Q: What does PET-OMat-S (machine-learned potential) give for CoPtO2 delafossite (under an applied pressure of 15 GPa)?
A: The V/N is 10 Å³ per atom.

Task: estimate the r²SCAN0 result for Au3La3SbP2H3 (R3) (at the lattice parameters of La3Au3SbAs2H3).
Answer: computed min. direct gap 1.730 eV

Q: What does r²SCAN give for Mg2AgGaTe4 (magnesium silver gallium telluride) (I-42m)?
A: The V/N is 32 Å³ per atom.

Task: estimate the SevenNet-0 (machine-learned potential) result for LiSrCuCl6 (lithium strontium copper chloride) (P312).
Answer: elastic stiffness c44 13.90 GPa, maximum phonon frequency at Γ (simulation cell) 271.3 cm⁻¹, νH 0.356, aggregate compressional wave velocity VP 3.913 km/s, isotropic aggregate VS 1.847 km/s and elastic Debye temperature θD 212.6 K

Q: What does SG4 give for the Rh-Cu compound Rh2Cu3 (R-3m)?
A: The formation energy from the elements is 0.0 eV per atom.

Q: What does r²SCAN give for HfNi2Si2 (hafnium nickel silicide) (I4/mmm)?
A: The min. optical phonon freq. at Γ (imag. as negative) is 139.1 cm⁻¹.

Q: What does HSE give for the Ru-Rh-Pt-Al compound RuRhPt4Al6 (I4/mmm)?
A: The V/N is 14 Å³ per atom.

Q: What does SevenNet-l3i5 (machine-learned potential) give for ZrTaC (zirconium tantalum carbide) (R3m) (at the lattice parameters of TiTaC) (remark: without LO-TO splitting)?
A: The highest phonon wavenumber at q = 0 (without LO–TO splitting) is 670 cm⁻¹.

Task: estimate the r²SCAN result for IrGe2 (Fm-3m).
Answer: total EPC strength λ 0.815 and mean free path le of conduction electrons at 300 K 5.374 nm

Q: What does GGA-PBEsol give for Cd3MgS2Se2 (R3m) (biaxially strained by -1% in the (0001) plane)?
A: The V/N is 20 Å³ per atom.

Q: What does Stillinger-Weber (force field) give for Zn4HgSe2Te3 (R3m) (ε_[11-20] = +1.2%, uniaxial)?
A: The strain energy Es is 0.747 meV/atom and the tension-positive uniaxial stress is 0.727 GPa.

Task: estimate the PET-OMat-S (machine-learned potential) result for the Ba-Cd compound Ba4Cd (I4/m).
Answer: compression modulus 11 GPa

Task: estimate the r²SCAN+D3(BJ)-ATM result for KGaO2 (potassium gallium oxide) (P63/mmc).
Answer: min. optical phonon freq. at Γ (imag. as negative) 70.18 cm⁻¹, mean clamped-ion dielectric constant 3.480, mean long-wavelength refractive index 1.865 and optical anisotropy Δn (ne − no) -0.095

Task: estimate the GGA-PBEsol result for the Sc-Pt-Pd-In compound ScPtPdIn (F-43m) (biaxially strained by -3.6% in the (111) plane).
Answer: min. optical phonon freq. at Γ (imag. as negative) 76.82 cm⁻¹

Task: estimate the rVV10 result for CH4 (C2/c) (under an applied pressure of 8 GPa).
Answer: computed min. direct gap 8.113 eV

Task: estimate the r²SCAN+SOC result for the Ir-Cu-Al compound IrCu2Al (P2/m).
Answer: formation energy from the elements -0.3 eV per atom

Q: What does OFR2 give for the Zr-Pd-Zn compound Zr3PdZn2 (P4/mmm) (remark: doubtful: it includes the strain energy of another functional's geometry)?
A: The formation energy from the elements is -0.4 eV per atom.

Q: What does r²SCAN+rVV10 give for TiCs2Br5I (I4mm)?
A: The computed min. direct gap is 1.380 eV.

Q: What does HSE give for the Sc-Ti-Ga compound Sc2TiGa (P4/mmm)?
A: The density of electronic states g(E) within roughly 0.2 eV on either side of the Fermi level is 0.697 states/eV per atom, the ⟨vF⟩ is 4.253 10⁵ m/s, the isotropic shear modulus μ (Hill approximation) is 50.88 GPa, the VRH-averaged elastic modulus E is 127.0 GPa, the elastic stiffness c11 is 148.0 GPa and the elastic stiffness c12 is 27.53 GPa.

Q: What does rev-vdW-DF2 give for rhombohedral Bi2Te3?
A: The min. optical phonon freq. at Γ (imag. as negative) is 40.77 cm⁻¹.

Q: What does GGA-PBEsol give for SrZnF5 (strontium zinc fluoride) (C2/c)?
A: The V/N is 16 Å³ per atom.

Q: What does MACE-MPA-0 (machine-learned potential) give for AgGeSb (P63mc)?
A: The formation energy from the elements is 0.2 eV per atom.

Task: estimate the GGA-PBEsol result for Y4AsS3 (I4/mmm).
Answer: V/N 21 Å³ per atom

Q: What does GGA-PBEsol give for CaNi2GaSi (calcium nickel gallium silicide) (I4mm)?
A: The formation energy from the elements is -0.6 eV per atom.

Q: What does AM05 give for Na2AsInTe4 (P2/m) (remark: doubtful: it includes the strain energy of another functional's geometry)?
A: The formation energy from the elements is -0.4 eV per atom.

Task: estimate the PET-OMat-S (machine-learned potential) result for RbLiCl2 (rubidium lithium chloride) (P4/nmm) (ε_[001] = +1.6%, uniaxial).
Answer: V/N 27 Å³ per atom

Q: What does Stillinger-Weber (force field) give for Zn5S4Se (R3m)?
A: The V/N is 20 Å³ per atom.

Q: What does WC give for cubic perovskite FeSrO3 (Pm-3m)?
A: The V/N is 11 Å³ per atom.

Q: What does HSE give for Fr2TlInI6 (Fm-3m)?
A: The V/N is 49 Å³ per atom.

Task: estimate the GGA-PBEsol result for La2FeAlO6 (lanthanum iron aluminum oxide) (I4/m) (+3% biaxial strain parallel to (001), zero out-of-plane strain) (remark: not the ground state; doubtful: two programs disagree under PBEsol).
Answer: max. atomic spin moment ms 3.872 μ_B and strain energy Es 23.67 meV/atom

Task: estimate the LDA result for Mg4Te3Se (P-43m).
Answer: V/N 30 Å³ per atom

Task: estimate the MACE-MPA-0 (machine-learned potential) result for TiNbGaAl (Pmmm).
Answer: min. optical phonon freq. at Γ (imag. as negative) 128.9 cm⁻¹